Simulation summary

SiO2 (C2), -3% uniaxial strain along [010]; PBE+D3(BJ); hole mass (harmonic mean over directions) 4.553 m_e
beta-TaNO, +2% uniaxial strain along [100]; DFT-PBE (remark: doubtful); hole mass (harmonic mean over directions) 1.162 m_e
SnO, sheet, -1.5% uniaxial strain along a shortest lattice vector; DFT (r2SCAN); hole mass (harmonic mean over directions) 4.039 m_e; energy relative to the unstrained cell -0.033 meV/atom; uniaxial stress, positive in tension -0.015 N/m
RbLiTa2O6 (Pmm2), +1% uniaxial strain along [100]; optB88-vdW (remark: doubtful); hole mass (harmonic mean over directions) 1.896 m_e
HfSSe (R3m); DFT-PBE; hole mass (harmonic mean over directions) 0.335 m_e
Sn2GeSi3N8 (Pm), -2% biaxial strain in the (001) plane; DFT-PBEsol (remark: doubtful); hole mass (harmonic mean over directions) 4.180 m_e
KLaZr2O6 (P4/mmm); DFT-PBE (remark: doubtful); hole mass (harmonic mean over directions) 1.312 m_e
CuGaI4 (I-4), +0.75% biaxial strain in the (001) plane; GLLB-SC; hole mass (harmonic mean over directions) 0.682 m_e
Ga3Al2BN6 (Cm), at 2 GPa; DFT-PBEsol; hole mass (harmonic mean over directions) 0.785 m_e
alpha-Si3N4 (P31c), +4.5% shear strain between [1-100] and [0001]; DFT-PBE (remark: doubtful); hole mass (harmonic mean over directions) 1.387 m_e
LuScAl2O6 (Fm-3m); DFT-PBE; hole mass (harmonic mean over directions) 0.678 m_e
Al4SbAs3 (P-43m); DFT-PBEsol; hole mass (harmonic mean over directions) 0.198 m_e; shear modulus (Hill average) 35.93 GPa; Young's modulus (Hill average) 91.34 GPa; elastic constant C11 99.22 GPa; elastic constant C12 50.09 GPa